wurtzite ZnO with Mg on 25% of the cation sites, with the dopants filling whole columns along c, stress-free, Zn36Mg12O48 cell by r²SCAN+rVV10 -> effective number of nearest neighbors of Zn 4.0, mean interatomic distance from Zn to its bonded neighbors 1.969 Å, effective number of nearest neighbors of Mg 4.0, mean interatomic distance from Mg to its bonded neighbors 1.961 Å, effective number of nearest neighbors of O 4.0, mean interatomic distance from O to its bonded neighbors 1.967 Å
Zn-doped, O-deficient anatase TiO₂ (1 Zn_Ti + 1 V_O in 12 f.u.), space group Cm, lowest-energy configuration sampled, fully relaxed at zero pressure by r²SCAN+rVV10 (remark: not checked against measurements) -> effective number of neighbours coordinating zinc 4.3, Δr_max(Zn) from the ideal site 0.24 Å, Δr_max(O) from the ideal site 0.92 Å